Computed values

Calculations on a Ge dangling bond (backed by three Ge) near the interface of Al2O3 on Ge(001) (0.7 Å into the Ge from interface 1, the upper (001) face of Ge against Al2O3, total charge 0, reaction: Ge-H + H′2 → Ge-H′ + HH′) with HISS (remark: one path at one site in one model; an end point may not be fully relaxed; the path dips below its start; not checked against measurements) yield an energy of reaction (final minus initial state) of 0.00 eV.
With DFT-r2SCAN, we obtain for a Ga dangling bond (two As and one O neighbours) near the interface of Al2O3 on Ga-terminated GaAs(001) (0.8 Å into the GaAs from interface 1, the upper cation-terminated (001) face of GaAs against Al2O3, total charge 0, reaction: among the atoms of Ga-H + HF, a step that breaks Ga-H, Al-O, Al-O, O-Al and F-H and forms Ga-O, O-Al, O-Al, Al-F, Al-F, Al-O, Al-O and H-H) (remark: one path at one site in one model; the start is hardly a minimum; the products have a lower arrangement; not checked against measurements) an energy of reaction (final minus initial state) of -1.37 eV.
Calculations on an O vacancy near the interface of SiO2 on Si0.5Ge0.5(001) strained to Si (2.0 Å into the amorphous SiO2 from interface 1, total charge 0, reaction: Si-Si + HF → Si-F + H-Si) with HISS (remark: one path at one site in one model; an end point may not be fully relaxed; the path dips below its end; the products have a lower arrangement; not checked against measurements) yield an energy of reaction (final minus initial state) of -0.75 eV.
Calculations on a trivalent carbon defect bonded to three silicon atoms near the interface of SiO2 on the polar faces of 4H-SiC (0.8 Å into the 4H-SiC from interface 2, the C face, (000-1), of 4H-SiC against SiO2, total charge 0, reaction: C-F → bare C + F in a nearby bond) with DFT-HSE06 (remark: one path at one site in one model; the products have a lower arrangement; not checked against measurements) yield an energy of reaction (final minus initial state) of 4.49 eV.
With DFT-r2SCAN, we obtain for O-vacancy defect near the interface between HfO2 and Si(001) (6.5 Å into the amorphous HfO2 from interface 1, the upper (001) face of Si against HfO2, total charge 0, reaction: the O vacancy + H2 → 2 H on its cations) (remark: one path at one site in one model; the start was held apart, and is no minimum; the H2 is bound to the site; not checked against measurements) an energy of reaction (final minus initial state) of -1.96 eV.
With DFT-r2SCAN, we obtain for a Si dangling bond bonded to two O atoms and one Si atom near the interface between SiO2 and Si(111) (1.4 Å into the amorphous SiO2 from interface 1, total charge 0, reaction: Si• + HCl → Si-Cl + H) (remark: one path at one site in one model; the released atom ends up bonded, not free; the start was held apart, and is no minimum; the path dips below its start; not checked against measurements) an energy of reaction (final minus initial state) of -1.32 eV.